Calculated properties

[r2SCAN] wurtzite zinc(II) sulfide, P substitutional on S (P_S), substituted fraction x = 1/18 (remark: doubtful: the moment doesn't fit the electron count, so bands are partly filled on this k-mesh): computed widest gap in the density of states around EF = 2.484 eV, computed E_gap (HOMO-LUMO) = 0.000 eV; vs experiment: undoped ZnS (2H, P63mc): band gap = 3.91 eV (2 K, gap at Gamma)
[PBE] SnSi4Ge5 [I-4m2]: computed widest gap in the density of states around EF = 0.274 eV, computed E_gap (HOMO-LUMO) = 0.274 eV